r2SCAN+rVV10 gives a free-standing (100) slab of polar orthorhombic (Pca21) Hf0.5Zr0.5O2 with 6 cation layers (polar axis along c, alternating Hf and Zr planes, 3 H2O adsorbed per 26 Å² surface cell on each side) (remark: not checked against measurements) a mean Bader charge of H2O bound to no cations (at the polarization's positive face) of -0.01 e, an average bond length of H2O coordinated to 1 cation on the positively polarized surface of 2.41 angstrom and an average Bader charge of H2O coordinated to 1 cation on the positively polarized surface of 0.02 e.
r2SCAN+rVV10 predicts that a substrate-free ZrO2 film 6 cation layers thick, cut parallel to the (100) plane of the monoclinic P21/c crystal (28 Å² surface cell, 4 H2O added to each of the top and bottom faces) (remark: not checked against measurements; some molecules are loosely bound and turn easily; sensitive to the arrangement of H) has a mean Bader charge of H2O bound to no cations (at the face with the higher vacuum level) of 0.00 e.
r2SCAN+rVV10 gives a free-standing (001) slab of polar orthorhombic (Pca21) HfO2 with 6 cation layers (P ∥ c, 3 H2O(ads) per face and 1 H⁺ transferred (+ face → − face) per 26 Å² cell) (remark: not checked against measurements) a mean Bader charge of H2O bound to no cations (at the polarization's negative face) of -0.02 e, a d_avg(H2O–cation) for 1-coordinate H2O at the negative polar surface of 2.23 angstrom and an avg. Bader partial charge of H2O (bound to 1 cation, negative polar surface) of -0.02 e.